DFT results

* diamond cubic Si, vanadium substitutional, charge -1, spin 1, about Td symmetry, nucleus: Si with 4 Si at 2.34 to 2.36 Å, 3.88 Å from the atom with the most spin, mean of 12 alike: hybrid DFT (HSE06) (remark: the isotropic part lacks core polarization) A_iso(²⁹Si) -9.00 MHz, anisotropic HF interaction constant b for ²⁹Si (defined by A∥ = a + 2b) -0.42 MHz